DFT results

r2SCAN+U run on rhombohedral Sr3CoScO6 (R-3c, no. 167) finished: √⟨u_c²⟩ of Sr at 298 K = 0.070 Å, 298 K rms displacement ⟨u_⊥c²⟩^(1/2) of strontium atoms = 0.070 Å, √⟨u_c²⟩ of Co at 298 K = 0.052 Å, 298 K rms displacement ⟨u_⊥c²⟩^(1/2) of cobalt atoms = 0.056 Å, √⟨u_c²⟩ of Sc at 298 K = 0.058 Å, 298 K rms displacement ⟨u_⊥c²⟩^(1/2) of scandium atoms = 0.061 Å
r2SCAN+U run on BiFeSbO6 (P312) finished: √⟨u_c²⟩ of O at 298 K = 0.087 Å, 298 K rms displacement ⟨u_⊥c²⟩^(1/2) of oxygen atoms = 0.080 Å
DFT (r2SCAN) run on trigonal BiAlTeO6 (P-31c, no. 163) finished: √⟨u_c²⟩ of Bi at 298 K = 0.073 Å, 298 K rms displacement ⟨u_⊥c²⟩^(1/2) of bismuth atoms = 0.077 Å, √⟨u_c²⟩ of Al at 298 K = 0.076 Å, 298 K rms displacement ⟨u_⊥c²⟩^(1/2) of aluminum atoms = 0.061 Å, √⟨u_c²⟩ of Te at 298 K = 0.063 Å, 298 K rms displacement ⟨u_⊥c²⟩^(1/2) of tellurium atoms = 0.052 Å
r2SCAN+U run on orthorhombic ErMn2O5 (Pbam, no. 55) finished: Er a-axis RMS displacement at 298 K = 0.064 Å, root-mean-square displacement of erbium atoms along b at 298 K = 0.056 Å, √⟨u_c²⟩ of Er at 298 K = 0.060 Å, Mn a-axis RMS displacement at 298 K = 0.062 Å, root-mean-square displacement of manganese atoms along b at 298 K = 0.054 Å, √⟨u_c²⟩ of Mn at 298 K = 0.051 Å
DFT (r2SCAN) run on Ba2CuZn2P3 (P63/mmc) finished: √⟨u_c²⟩ of Ba at 298 K = 0.094 Å, 298 K rms displacement ⟨u_⊥c²⟩^(1/2) of barium atoms = 0.091 Å, √⟨u_c²⟩ of Cu at 298 K = 0.094 Å, 298 K rms displacement ⟨u_⊥c²⟩^(1/2) of copper atoms = 0.097 Å, √⟨u_c²⟩ of Zn at 298 K = 0.097 Å, 298 K rms displacement ⟨u_⊥c²⟩^(1/2) of zinc atoms = 0.102 Å
r2SCAN+rVV10 run on Ba2TmInSe5 (Cmc21) finished: In a-axis RMS displacement at 298 K = 0.103 Å, root-mean-square displacement of indium atoms along b at 298 K = 0.126 Å, √⟨u_c²⟩ of In at 298 K = 0.114 Å, Se a-axis RMS displacement at 298 K = 0.100 Å, root-mean-square displacement of selenium atoms along b at 298 K = 0.107 Å, √⟨u_c²⟩ of Se at 298 K = 0.107 Å
DFT (r2SCAN) run on Ba2Gd(CO3)2F3 (Pbcn) finished: Ba a-axis RMS displacement at 298 K = 0.097 Å, root-mean-square displacement of barium atoms along b at 298 K = 0.090 Å, √⟨u_c²⟩ of Ba at 298 K = 0.083 Å, Gd a-axis RMS displacement at 298 K = 0.079 Å, root-mean-square displacement of gadolinium atoms along b at 298 K = 0.084 Å, √⟨u_c²⟩ of Gd at 298 K = 0.076 Å
DFT (r2SCAN) run on CaLa2ZrO6 (R3) finished: √⟨u_c²⟩ of O at 298 K = 0.101 Å, 298 K rms displacement ⟨u_⊥c²⟩^(1/2) of oxygen atoms = 0.087 Å
DFT (r2SCAN) run on trigonal Ag3Mg2SbO6 (P3_112, no. 151) finished: √⟨u_c²⟩ of Ag at 298 K = 0.069 Å, 298 K rms displacement ⟨u_⊥c²⟩^(1/2) of silver atoms = 0.111 Å, √⟨u_c²⟩ of Mg at 298 K = 0.088 Å, 298 K rms displacement ⟨u_⊥c²⟩^(1/2) of magnesium atoms = 0.071 Å, √⟨u_c²⟩ of Sb at 298 K = 0.062 Å, 298 K rms displacement ⟨u_⊥c²⟩^(1/2) of antimony atoms = 0.060 Å
DFT (r2SCAN) run on monoclinic InGa2N3 (Cc, no. 9) finished: N a-axis RMS displacement at 298 K = 0.067 Å, root-mean-square displacement of nitrogen atoms along b at 298 K = 0.067 Å, √⟨u_c²⟩ of N at 298 K = 0.069 Å
DFT (r2SCAN) run on trigonal SrMg2F6 (P-31m, no. 162) finished: √⟨u_c²⟩ of Sr at 298 K = 0.080 Å, 298 K rms displacement ⟨u_⊥c²⟩^(1/2) of strontium atoms = 0.100 Å, √⟨u_c²⟩ of Mg at 298 K = 0.101 Å, 298 K rms displacement ⟨u_⊥c²⟩^(1/2) of magnesium atoms = 0.086 Å, √⟨u_c²⟩ of F at 298 K = 0.121 Å, 298 K rms displacement ⟨u_⊥c²⟩^(1/2) of fluorine atoms = 0.113 Å
r2SCAN+rVV10 run on orthorhombic Ba2LuInSe5 (Cmc2_1, no. 36) finished: In a-axis RMS displacement at 298 K = 0.103 Å, root-mean-square displacement of indium atoms along b at 298 K = 0.125 Å, √⟨u_c²⟩ of In at 298 K = 0.114 Å, Se a-axis RMS displacement at 298 K = 0.100 Å, root-mean-square displacement of selenium atoms along b at 298 K = 0.107 Å, √⟨u_c²⟩ of Se at 298 K = 0.107 Å
r2SCAN+U run on NaV(SO4)2 (C2/m) finished: Na a-axis RMS displacement at 298 K = 0.145 Å, root-mean-square displacement of sodium atoms along b at 298 K = 0.214 Å, √⟨u_c²⟩ of Na at 298 K = 0.123 Å, V a-axis RMS displacement at 298 K = 0.083 Å, root-mean-square displacement of vanadium atoms along b at 298 K = 0.097 Å, √⟨u_c²⟩ of V at 298 K = 0.100 Å
DFT (r2SCAN) run on tetragonal Ti2Pt2AlSb (I-42d, no. 122) finished: √⟨u_c²⟩ of Sb at 298 K = 0.067 Å, 298 K rms displacement ⟨u_⊥c²⟩^(1/2) of antimony atoms = 0.066 Å
r2SCAN+U run on rhombohedral K6Na2MnW6O24·12H2O (R-3m, no. 166) finished: √⟨u_c²⟩ of W at 298 K = 0.106 Å, 298 K rms displacement ⟨u_⊥c²⟩^(1/2) of tungsten atoms = 0.100 Å, √⟨u_c²⟩ of O at 298 K = 0.127 Å, 298 K rms displacement ⟨u_⊥c²⟩^(1/2) of oxygen atoms = 0.134 Å, √⟨u_c²⟩ of H at 298 K = 0.180 Å, 298 K rms displacement ⟨u_⊥c²⟩^(1/2) of hydrogen atoms = 0.196 Å
r2SCAN+rVV10 run on monoclinic PdSiS3 (C2/m, no. 12) finished: Pd a-axis RMS displacement at 298 K = 0.130 Å, root-mean-square displacement of palladium atoms along b at 298 K = 0.082 Å, √⟨u_c²⟩ of Pd at 298 K = 0.105 Å, Si a-axis RMS displacement at 298 K = 0.137 Å, root-mean-square displacement of silicon atoms along b at 298 K = 0.083 Å, √⟨u_c²⟩ of Si at 298 K = 0.107 Å
r2SCAN+U run on rhombohedral Zn2FeCr3O8 (R-3m, no. 166) finished: √⟨u_c²⟩ of Zn at 298 K = 0.071 Å, 298 K rms displacement ⟨u_⊥c²⟩^(1/2) of zinc atoms = 0.070 Å, √⟨u_c²⟩ of Fe at 298 K = 0.058 Å, 298 K rms displacement ⟨u_⊥c²⟩^(1/2) of iron atoms = 0.069 Å, √⟨u_c²⟩ of Cr at 298 K = 0.058 Å, 298 K rms displacement ⟨u_⊥c²⟩^(1/2) of chromium atoms = 0.056 Å
r2SCAN+U run on triclinic Fe9O10 (P-1, no. 2) finished: Fe a-axis RMS displacement at 298 K = 0.076 Å, root-mean-square displacement of iron atoms along b at 298 K = 0.073 Å, √⟨u_c²⟩ of Fe at 298 K = 0.073 Å, O a-axis RMS displacement at 298 K = 0.078 Å, root-mean-square displacement of oxygen atoms along b at 298 K = 0.076 Å, √⟨u_c²⟩ of O at 298 K = 0.077 Å
r2SCAN+U+rVV10 run on rhombohedral FeBr3 (R-3, no. 148) finished: √⟨u_c²⟩ of Fe at 298 K = 0.140 Å, 298 K rms displacement ⟨u_⊥c²⟩^(1/2) of iron atoms = 0.119 Å, √⟨u_c²⟩ of Br at 298 K = 0.141 Å, 298 K rms displacement ⟨u_⊥c²⟩^(1/2) of bromine atoms = 0.132 Å
r2SCAN+rVV10 run on tetragonal CuAlGeTe4 (I-4, no. 82) finished: √⟨u_c²⟩ of Te at 298 K = 0.109 Å, 298 K rms displacement ⟨u_⊥c²⟩^(1/2) of tellurium atoms = 0.110 Å
DFT (r2SCAN) run on orthorhombic Nd2HfS5 (Pnma, no. 62) finished: Nd a-axis RMS displacement at 298 K = 0.085 Å, root-mean-square displacement of neodymium atoms along b at 298 K = 0.072 Å, √⟨u_c²⟩ of Nd at 298 K = 0.082 Å, Hf a-axis RMS displacement at 298 K = 0.076 Å, root-mean-square displacement of hafnium atoms along b at 298 K = 0.074 Å, √⟨u_c²⟩ of Hf at 298 K = 0.073 Å
DFT (r2SCAN) run on rhombohedral Ca3Lu4O9 (R3, no. 146) finished: √⟨u_c²⟩ of Ca at 298 K = 0.096 Å, 298 K rms displacement ⟨u_⊥c²⟩^(1/2) of calcium atoms = 0.082 Å, √⟨u_c²⟩ of Lu at 298 K = 0.064 Å, 298 K rms displacement ⟨u_⊥c²⟩^(1/2) of lutetium atoms = 0.067 Å, √⟨u_c²⟩ of O at 298 K = 0.092 Å, 298 K rms displacement ⟨u_⊥c²⟩^(1/2) of oxygen atoms = 0.087 Å
r2SCAN+U run on trigonal RbMo(SO4)2 (P-3, no. 147) finished: √⟨u_c²⟩ of O at 298 K = 0.140 Å, 298 K rms displacement ⟨u_⊥c²⟩^(1/2) of oxygen atoms = 0.118 Å
DFT (r2SCAN) run on tetragonal SrMnPF (P4/nmm, no. 129) finished: √⟨u_c²⟩ of F at 298 K = 0.104 Å, 298 K rms displacement ⟨u_⊥c²⟩^(1/2) of fluorine atoms = 0.095 Å
r2SCAN+U run on monoclinic SrCrP2O7 (P2_1/c, no. 14) finished: P a-axis RMS displacement at 298 K = 0.076 Å, root-mean-square displacement of phosphorus atoms along b at 298 K = 0.073 Å, √⟨u_c²⟩ of P at 298 K = 0.071 Å, O a-axis RMS displacement at 298 K = 0.100 Å, root-mean-square displacement of oxygen atoms along b at 298 K = 0.095 Å, √⟨u_c²⟩ of O at 298 K = 0.093 Å
DFT (r2SCAN) run on Ca3Hf2ZrN6 (C2/m) finished: Ca a-axis RMS displacement at 298 K = 0.065 Å, root-mean-square displacement of calcium atoms along b at 298 K = 0.065 Å, √⟨u_c²⟩ of Ca at 298 K = 0.064 Å, Hf a-axis RMS displacement at 298 K = 0.057 Å, root-mean-square displacement of hafnium atoms along b at 298 K = 0.057 Å, √⟨u_c²⟩ of Hf at 298 K = 0.057 Å
r2SCAN+rVV10 run on tetragonal ZrTe4 (P4/mcc, no. 124) finished: √⟨u_c²⟩ of Zr at 298 K = 0.097 Å, 298 K rms displacement ⟨u_⊥c²⟩^(1/2) of zirconium atoms = 0.088 Å, √⟨u_c²⟩ of Te at 298 K = 0.104 Å, 298 K rms displacement ⟨u_⊥c²⟩^(1/2) of tellurium atoms = 0.096 Å
r2SCAN+rVV10 run on Pr2BC (C2/m) finished: Pr a-axis RMS displacement at 298 K = 0.093 Å, root-mean-square displacement of praseodymium atoms along b at 298 K = 0.092 Å, √⟨u_c²⟩ of Pr at 298 K = 0.089 Å, B a-axis RMS displacement at 298 K = 0.109 Å, root-mean-square displacement of boron atoms along b at 298 K = 0.103 Å, √⟨u_c²⟩ of B at 298 K = 0.090 Å
DFT (r2SCAN) run on MgHfN2 (Pnma) finished: N a-axis RMS displacement at 298 K = 0.071 Å, root-mean-square displacement of nitrogen atoms along b at 298 K = 0.062 Å, √⟨u_c²⟩ of N at 298 K = 0.071 Å
DFT (r2SCAN) run on beta-NaAlO2 finished: O a-axis RMS displacement at 298 K = 0.093 Å, root-mean-square displacement of oxygen atoms along b at 298 K = 0.084 Å, √⟨u_c²⟩ of O at 298 K = 0.092 Å
DFT (r2SCAN) run on orthorhombic Mg2GaO2(BO3) (Pbam, no. 55) finished: B a-axis RMS displacement at 298 K = 0.061 Å, root-mean-square displacement of boron atoms along b at 298 K = 0.060 Å, √⟨u_c²⟩ of B at 298 K = 0.066 Å, O a-axis RMS displacement at 298 K = 0.063 Å, root-mean-square displacement of oxygen atoms along b at 298 K = 0.064 Å, √⟨u_c²⟩ of O at 298 K = 0.074 Å
r2SCAN+U run on triclinic La2FeGeO6 (P-1, no. 2) finished: La a-axis RMS displacement at 298 K = 0.079 Å, root-mean-square displacement of lanthanum atoms along b at 298 K = 0.080 Å, √⟨u_c²⟩ of La at 298 K = 0.079 Å, Fe a-axis RMS displacement at 298 K = 0.070 Å, root-mean-square displacement of iron atoms along b at 298 K = 0.069 Å, √⟨u_c²⟩ of Fe at 298 K = 0.070 Å